DFT results

| compound | space group | system | functional | remark | result |
|---|---|---|---|---|---|
| Ag2YAsO4 | P2/m | - | HSE06 hybrid DFT | - | calculated direct band gap 1.501 eV |
| cubic Cl<sub>6</sub>Cs<sub>2</sub>RhTl | No. 225 | - | r2SCAN meta-GGA | - | ν (Hill average) 0.296; longitudinal sound velocity v<sub>l</sub> (polycrystalline) 2.992 km/s; transverse wave speed c<sub>T</sub> in a polycrystalline solid 1.610 km/s; θ<sub>D</sub> from elastic constants 171.5 K |
| rhombohedral GeSe<sub>3</sub>Zn | No. 148 | - | MACE-MPA-0 (machine-learned potential) | - | B<sub>0</sub> 27 GPa |
| rhombohedral Al<sub>3</sub>O<sub>7</sub>Sb | No. 160 | keeping the Al<sub>3</sub>PO<sub>7</sub> lattice | DFT (PBEsol) | - | m<sub>h</sub>* (harmonic average over directions) 1.971 mₑ |
| hexagonal BFe<sub>6</sub>Si<sub>2</sub> | No. 189 | - | PBEsol+DMFT | - | highest long-lived on-site d-electron moment in the paramagnetic (PM) phase 1.529 Bohr magnetons; largest instantaneous d-shell moment m<sub>inst</sub> 2.143 Bohr magnetons; quasiparticle mass renormalisation 3.478 |
| orthorhombic Ba<sub>2</sub>O<sub>9</sub>SrTi<sub>3</sub> | No. 38 | - | DFT (PBEsol) | doubtful | m<sub>h</sub>* (harmonic average over directions) 1.179 mₑ |
| triclinic C<sub>13</sub>H<sub>16</sub>Ru | No. 2 | at 4 gigapascals | rVV10 | - | minimum optical phonon frequency ω<sub>min</sub> at the Γ point (imaginary modes negative) 60.03 1/cm |
| Be2Si2P3As | Fmm2 | P1 order with 67% unlike pairs | r2SCAN meta-GGA | - | average volume per atom 17.2 Å³ per atom |
| tetragonal IrTe<sub>3</sub>Y<sub>4</sub> | No. 139 | - | DFT (PBEsol) | - | average volume per atom 26.8 Å³ per atom |
| In4B3P7 | Imm2 | at 3 GPa | r2SCAN meta-GGA | - | longest P–neighbour distance in the first coordination sphere 2.101 angstrom; relative volume variation -2.966 % |
| Al6AsP5 | Cm | +1% uniaxial strain along [001] | GFN1-xTB (tight binding) | - | average volume per atom 21.5 Å³ per atom |
| rhombohedral Cd<sub>4</sub>HgSe<sub>2</sub>Te<sub>3</sub> | No. 160 | - | HSE06 hybrid DFT | - | calculated direct band gap 0.736 eV |
| hexagonal KLuO<sub>2</sub> | No. 194 | at 10 gigapascals | DFT-LDA | - | average volume per atom 13.3 Å³ per atom |
| monoclinic BeMgMn<sub>2</sub>Te<sub>4</sub> | No. 8 | - | r2SCAN50 | - | largest on-site spin moment 4.654 Bohr magnetons |
| BaAu2 | P6/mmm | - | r2SCAN+SOC | doubtful | mean Fermi speed 6.609 10⁵ m/s |
| tetragonal GePtTi | No. 129 | - | rMS-RPBEl | - | average volume per atom 18.4 Å³ per atom |